Simulation summary

a fit to the RPA's screening (on r²SCAN's bands) predicts that monoclinic In1 Na1 O6 Si2 (space group C2/c) has an inverse range of the screening of 1.41 Å⁻¹.
a fit to the RPA's screening (on r²SCAN's bands) gives monoclinic As1 In3 Se6 (space group Pm) an inverse range of the screening of 1.22 Å⁻¹.
a fit to the RPA's screening (on r²SCAN's bands) gives chalcopyrite CdGeP2 (space group I-42d) an inverse range of the screening of 1.23 Å⁻¹.
a fit to the RPA's screening (on r²SCAN's bands) gives monoclinic Be2 P3 Sb1 Si2 (space group C2) an inverse range of the screening of 1.26 Å⁻¹.
a fit to the RPA's screening (on r²SCAN's bands) gives wurtzite MgTe an inverse range of the screening of 1.09 Å⁻¹.
a fit to the RPA's screening (on r²SCAN's bands) gives monoclinic ordered Sr0.5Ca0.5O2 (space group C2) an inverse range of the screening of 1.43 Å⁻¹.
a fit to the RPA's screening (on r²SCAN's bands) gives wurtzite ZnS an inverse range of the screening of 1.29 Å⁻¹.
a fit to the RPA's screening (on r²SCAN's bands) predicts that monoclinic Mg1 O4 Te1 (space group P21/c) has an inverse range of the screening of 1.44 Å⁻¹.
a fit to the RPA's screening (on r²SCAN's bands) gives α-Hg2MoO4 (space group C2/c) an inverse range of the screening of 1.30 Å⁻¹.
a fit to the RPA's screening (on r²SCAN's bands) predicts that Cs2Sn2O3 (space group Pnma) has an inverse range of the screening of 1.17 Å⁻¹.
a fit to the RPA's screening (on r²SCAN's bands) gives orthorhombic Hg2 Mg1 Se3 (space group Imm2) an inverse range of the screening of 1.14 Å⁻¹.
a fit to the RPA's screening (on r²SCAN's bands) predicts that olivine-type Mg2GeS4 has an inverse range of the screening of 1.25 Å⁻¹.
a fit to the RPA's screening (on r²SCAN's bands) gives orthorhombic Ba1 S4 Y2 (space group Pnma) an inverse range of the screening of 1.26 Å⁻¹.
a fit to the RPA's screening (on r²SCAN's bands) predicts that SiTe3 (space group P21/c) has an inverse range of the screening of 1.08 Å⁻¹.
a fit to the RPA's screening (on r²SCAN's bands) predicts that tetragonal ordered ZnSe0.5S0.5 (space group P-4m2) has an inverse range of the screening of 1.26 Å⁻¹.
a fit to the RPA's screening (on r²SCAN's bands) gives chalcopyrite-type ZnSiP2 an inverse range of the screening of 1.26 Å⁻¹.
a fit to the RPA's screening (on r²SCAN's bands) predicts that Cd5OS4 (space group I-4) has an inverse range of the screening of 1.23 Å⁻¹.
a fit to the RPA's screening (on r²SCAN's bands) predicts that tetragonal B2 Pb1 Se4 (space group I422) has an inverse range of the screening of 1.21 Å⁻¹.
a fit to the RPA's screening (on r²SCAN's bands) gives Ag3InF6 (space group P21/c) an inverse range of the screening of 1.40 Å⁻¹.
a fit to the RPA's screening (on r²SCAN's bands) predicts that pyrite-type MgSe2 has an inverse range of the screening of 1.22 Å⁻¹.
a fit to the RPA's screening (on r²SCAN's bands) gives Ca2CdAs2 (space group Cmc21) an inverse range of the screening of 1.20 Å⁻¹.
a fit to the RPA's screening (on r²SCAN's bands) gives tetradymite (Bi2Te2S) (space group R-3m) an inverse range of the screening of 1.17 Å⁻¹.
a fit to the RPA's screening (on r²SCAN's bands) predicts that triclinic C20 F28 Mg1 N2 (space group P-1) has an inverse range of the screening of 1.39 Å⁻¹.
a fit to the RPA's screening (on r²SCAN's bands) predicts that monoclinic Ag2 Hg1 S3 Se1 Si1 (space group Cm) has an inverse range of the screening of 1.25 Å⁻¹.
a fit to the RPA's screening (on r²SCAN's bands) predicts that Ag4SiO4 (space group P42/n) has an inverse range of the screening of 1.36 Å⁻¹.
a fit to the RPA's screening (on r²SCAN's bands) gives rhombohedral Bi1 S2 Tl1 (space group R-3m) an inverse range of the screening of 1.20 Å⁻¹.
a fit to the RPA's screening (on r²SCAN's bands) gives tetragonal Br2 Na4 O1 (space group I4/mmm) an inverse range of the screening of 1.17 Å⁻¹.
a fit to the RPA's screening (on r²SCAN's bands) predicts that monoclinic As3 Cd2 Ge2 P1 (space group C2) has an inverse range of the screening of 1.19 Å⁻¹.
a fit to the RPA's screening (on r²SCAN's bands) gives orthorhombic Bi1 Dy1 Se3 (space group Pnma) an inverse range of the screening of 1.23 Å⁻¹.
a fit to the RPA's screening (on r²SCAN's bands) predicts that AlF3 (space group C2/m) has an inverse range of the screening of 1.50 Å⁻¹.
a fit to the RPA's screening (on r²SCAN's bands) gives tetragonal As8 In7 S32 Sb1 (space group I-4) an inverse range of the screening of 1.20 Å⁻¹.
a fit to the RPA's screening (on r²SCAN's bands) gives tetragonal Cd2 Ge1 P4 Si1 (space group I-4) an inverse range of the screening of 1.23 Å⁻¹.